Calculated properties

## orthorhombic PdSe2 (Pbca), neutral Pd vacancy, 24-atom cell, Se-rich
r2SCAN results
remark: doubtful: it includes the strain energy of another functional's geometry
defect formation energy: 0.08 eV

## Al3InP4 (P-43m), neutral P vacancy, 32-atom cell
PBEsol results
largest on-site spin moment: 0.052 Bohr magnetons

## NiAs-type chromium monotelluride, (10-10) slab, 7.1-Å-thick slab
PBE results
⟨d_NN⟩: 2.823 Å
height difference between the highest and lowest nuclei in the film: 5.933 Å
separation of the closest pair of atoms: 2.820 Å

## Si2GeN4 (No. 1)
LDA results
ΔH_f: -1.07 eV atom⁻¹